{"formula": "monoclinic HfO2", "sg": "P21/c", "case": "Y on Hf's site next to interstitial H, charge 0", "xc": "r²SCAN", "remark": "such values missed their lab check, which had only other elements; the frozen core may make Hf's shifts 10 to 20% too large", "initial-state Hf 4f binding-energy shift from the perfect crystal (one atom 2.8 Å from the defect's centre) [eV]": 0.14, "initial-state Hf 4f binding-energy shift from the perfect crystal (one atom 3.1 Å from the defect's centre) [eV]": 0.18, "initial-state Hf 4f binding-energy shift from the perfect crystal (one atom 4.0 Å from the defect's centre) [eV]": 0.02}